crystalline Hf₃NbN₄/a-Al₂O₃ gate stack, with 2 interfacial O atoms per nm²
functional: r2SCAN meta-GGA
remark: a learned potential made the glass
work function of the parted electrode: 4.822 eV
unrelaxed work of separation: 3.847 J/m²

Fd-3m Si(100) on Fm-3m PbSe(100)
functional: r2SCAN+rVV10
work of separation: 0.99 J/m²
shortest distance across: 2.29 Å
interface dipole: 0.51 eV

cubic NbC(100) grown on tetragonal Zn₃P₂(001)
functional: r2SCAN+rVV10
shortest distance across: 2.09 Å
interface dipole: 0.48 eV

Pb(111) on Hf-ended SrHfO3(101) (orthorhombic perovskite structure)
functional: r2SCAN+rVV10
remark: this method failed a lab check: a work of adhesion's change between two substrates
work of separation: 0.60 J/m²
work of adhesion (at most twice the metal's surface energy): 0.60 J/m²
contact angle: 74 degrees

Al/α-Ga₂O₃(0001)
functional: r2SCAN with HSE06 band edges
remark: this method failed its lab check
electron barrier: -0.29 eV
hole barrier: 4.91 eV

rhombohedral PdCoO₂(011̄2) grown on cubic GaN(110)
functional: r2SCAN+rVV10
remark: this method failed a lab check: work of separation
work of separation: 1.69 J/m²

interface of AlAs₁₋ₓSbₓ (x = 0.3125) with InₓGa₁₋ₓAs (x = 0.375), strained to InP (001)
functional: HSE06+SOC
electron barrier from the first layer into the second: -0.752 eV
hole barrier from the first layer into the second: -0.169 eV
computed first layer's gap: 1.523 eV
computed second layer's gap: 0.602 eV

Ta(110)/CaO(001)
functional: r2SCAN+rVV10
spacing: 2.50 Å